Calculated properties

Q: What does QSGW give for erlichmanite (osmium disulfide) (on the r2SCAN structure)?
A: The theoretical E_gap is 1.0 eV.
Experiment gives it an optical gap of 2.0 eV (300 K, direct).

Task: estimate the DFT (PBE) result for trigonal antimony triiodide.
Answer: E_form -0.4 eV/atom
Experimentally, it has a formation enthalpy of -100.4 kJ/mol (hexagonal, 298 K).